Calculated properties

Compound & Symmetry & Case & Theory & Remark & Substitution energy E$_{sub}$ [eV] \\
\hline
Li2O & Fm-3m & Be substituting for Li, 1 in 32 & MACE-MPA-0 (machine-learned potential) & - & -0.59 \\
Pd$_2$Ge & P31m & $\mathrm{In_{Pd}}$ defect (11-fold site), site fraction 1/18 & r2SCAN+SOC & doubtful: it includes the strain energy of another functional's geometry & 0.99 \\
InPd$_4$Sr & F-43m & $\mathrm{Co_{Pd}}$ defect, site fraction 1/16 & r2SCAN+rVV10 & - & 0.88 \\
TaLa$_2$KO$_6$ & C2/m & $\mathrm{S_{O}}$ defect (site 1 of 4), site fraction 1/24 & r²SCAN & - & 4.09 \\
ReSTe & I-4m2 & Ce substituting for Re, 1 in 8 & PET-OMat-S (machine-learned potential) & - & -1.31 \\
Cs2LiBiCl6 & Fm-3m & Pb substituting for Bi, 1 in 4 & r²SCAN & - & 0.89 \\
Hg$_3$Cd$_4$Te$_7$ & R3m & $\mathrm{Mn_{Cd}}$ defect (site 3 of 4), site fraction 1/12 & HSE & - & -0.25 \\
chalcopyrite AlCuTe$_2$ & - & $\mathrm{Cr_{Al}}$ defect, site fraction 1/8 & optB88-vdW & doubtful: it includes the strain energy of another functional's geometry & 1.92 \\
Ca3V2O8 & C2/m & Nb substituting for V, 1 in 8 & HSE & - & -0.19 \\
CuCo3Ni2S8 & R3m & Mn substituting for Ni (4-fold site), 1 in 4 & DFT-LDA & doubtful: it includes the strain energy of another functional's geometry & 0.36 \\
BiCuBaSe$_3$ & P-1 & $\mathrm{Co_{Cu}}$ defect, site fraction 1/6 & GGA-PBEsol & - & 1.12 \\
CoY$_2$S$_2$Te$_2$O$_{14}$ & P-1 & $\mathrm{La_{Y}}$ defect, site fraction 1/4 & GGA-PBEsol & - & 0.13 \\
Ti3ZnN & P63/mmc & As substituting for N, 1 in 6 & SevenNet-l3i5 (machine-learned potential) & - & 2.66 \\
Nb$_6$TaC$_3$N$_4$ & Cm & $\mathrm{O_{N}}$ defect (site 4 of 4), site fraction 1/12 & SevenNet-0 (machine-learned potential) & - & -1.55 \\
MnFe2Al & I4/mmm & Ag substituting for Mn, 1 in 8 & r²SCAN & doubtful: it includes the strain energy of another functional's geometry & 3.39 \\
Ti$_7$ZrN$_8$ & Cmmm & $\mathrm{S_{N}}$ defect (site 1 of 3), site fraction 1/16 & r²SCAN & - & 2.44 \\
IrLaCa$_2$Sr & P2/m & $\mathrm{Rh_{Ir}}$ defect, site fraction 1/6 & BEEF-vdW & doubtful: it includes the strain energy of another functional's geometry & 0.02 \\
VW3Cr4 & P4/mmm & Ti substituting for V, 1 in 4 & GGA-PBEsol & - & 0.04 \\
Co$_3$Si & P6$_3$/mmc & $\mathrm{Sb_{Co}}$ defect, site fraction 1/18 & DFT-LDA & doubtful: it includes the strain energy of another functional's geometry & 2.21 \\
Nb3Au2 & I4/mmm & Ru substituting for Au, 1 in 10 & rMS-RPBEl & doubtful: it includes the strain energy of another functional's geometry & 0.62 \\
ZnCd$_4$S$_4$Te & R3m & $\mathrm{Al_{Cd}}$ defect (site 4 of 4), site fraction 1/16 & GGA-PBEsol & doubtful: it includes the strain energy of another functional's geometry & 0.03 \\
Ga$_7$Cu$_2$Y$_3$ & C2/m & $\mathrm{Si_{Ga}}$ defect (7-fold site), site fraction 1/21 & HSE & doubtful: it includes the strain energy of another functional's geometry & 0.32 \\
BaW2O6 & C2/m & V substituting for W, 1 in 8 & r²SCAN & doubtful & -0.59 \\
CoFe$_3$Nb$_2$ & R-3m & $\mathrm{Pd_{Co}}$ defect, site fraction 1/4 & r²SCAN & - & 0.45 \\